Simulation summary

Ti2Pt3 (space group Cmcm) by DFT-HSE06 -> computed band gap 0.00 eV